Computed values

Calculations on nitrogen on the oxygen site neighboring nitrogen on the oxygen site in o-hafnium(IV) oxide (space group #29) (charge +1, spin 1/2, on the O site with 3 Hf at a mean 2.10 Å and the O site with 3 Hf at a mean 2.10 Å, about C1 symmetry, nucleus: Hf with 5 O at 2.03 to 2.19 Å and 2 N at 2.05 to 2.19 Å, 2.05 Å from the atom with the most spin) with r2SCAN on HSE06 geometries (remark: the electron may be partly the host's own) yield a Voronoi atomic spin population ρ of -0.003 electrons.
With DD-PBE0 on HSE06 geometries, we obtain for titanium on the hafnium site neighboring carbon on the oxygen site in hafnium zirconate (HfZrO₄) (space group #7) (polar orthorhombic phase, Hf and Zr in alternate (001) planes, charge +1, spin 1/2, on the O site with 2 Hf and 1 Zr at a mean 2.11 Å, about C1 symmetry, nucleus: Hf with 6 O at 2.10 to 2.29 Å and 1 C at 2.29 Å, 2.29 Å from the atom with the most spin) (remark: this charge is never the stable one) a Voronoi atomic spin population ρ of 0.055 electrons.
Calculations on platinum on the silicon site in beta-carborundum (3C polytype, charge -1, spin 3/2, about Td symmetry, nucleus: Si with 4 C at 1.87 to 1.89 Å, 6.17 Å from the atom with the most spin, mean of 12 alike) with PBEsol on HSE06 geometries yield a Voronoi atomic spin population ρ of 0.007 electrons.